Compound  Space group  Method  Result
NbK3Te4  #217  r2SCAN+rVV10  average electron effective mass 0.94 m_0
La2AuIn  P4/mmm  r2SCAN  average atomic basin volume of lanthanum from Bader analysis 24.5 Å^3; average atomic basin volume of gold from Bader analysis 31.3 Å^3; average atomic basin volume of indium from Bader analysis 35.1 Å^3
ZnBa2SbN  #11  r2SCAN+rVV10  K0 45 GPa
MoV5Sb2  #115  r2SCAN  K0 196 GPa
VBa2O4Cl  #57  r2SCAN  energy above hull (E_hull) 0.0 meV/atom; energy of cohesion 5.80 eV atom⁻¹; density 4.31 g/cm^3
BaAu6Al  P4/mmm  r2SCAN  heat of formation -0.41 eV atom⁻¹
Pd4La3Si2  #12  r2SCAN  elastic stiffness constant C44 32.3 GPa; elastic stiffness constant C55 23.7 GPa; elastic stiffness constant C66 14.9 GPa; elastic stiffness constant C15 -7.5 GPa; elastic stiffness constant C25 -15.2 GPa; elastic stiffness constant C35 5.1 GPa
VOF2  P1  r2SCAN+U  hole effective density of states (Nv) at room temperature 5.4e+20 cm^-3; splitting between the top valence band and the next same-spin band 0.04 eV; energy distance to the opposite-spin VBM 0.13 eV
Cu3V(PO4)4  Pm  r2SCAN  elastic stiffness constant C46 12.1 GPa
HfCuZn2  Cmcm  r2SCAN  reflectance at 450 nm 43 %; reflectance at 550 nm 49 %; reflectance at 633 nm 54 %; reflectance at 650 nm 55 %
PrCeO2Te  #107  r2SCAN  hole effective density of states (Nv) at room temperature 1.3e+21 cm^-3; splitting between the top valence band and the next same-spin band 1.28 eV; energy distance to the opposite-spin VBM 1.35 eV
In2Au2PdMg5  #127  r2SCAN  magnitude of e²qQ/h at the In site 106 MHz; highest ν_NQR(In) 16.9 MHz
Ba2(CN2)ICl  Cm  HSE06  computed direct gap Eg^dir 5.27 eV; computed band-gap energy (incl. SOC) 5.03 eV; computed lowest direct bandgap including spin-orbit interaction 5.20 eV
Zr4AuC2Bi  P-6m2  r2SCAN  zirconium 4d density of states at the Fermi energy per eV per zirconium atom 0.85; gold 5d density of states at the Fermi energy per eV per gold atom 0.12; carbon 2p density of states at the Fermi energy per eV per carbon atom 0.15; bismuth 6s density of states at the Fermi energy per eV per bismuth atom 0.011; bismuth 6p density of states at the Fermi energy per eV per bismuth atom 0.26
ZnCu2O4  #227  r2SCAN  electron DOS effective mass 1.2 m_0; effective density of states in the conduction band at room temperature 3.2e+19 cm^-3; separation between the lowest conduction band and the next one of the same spin 0.00 eV; spin splitting between the conduction band edges 3.38 eV; effective mass of holes 3.4 m_0; valence band DOS mass 3.6 m_0
Zn2MnPN4  I-42m  r2SCAN  average electron effective mass 0.45 m_0